Simulation summary

At the r2SCAN + SOC level, La3CuSnS7 (P63) shows a undoped carriers of each sign (900 K) of 1.1e+15 per cm³.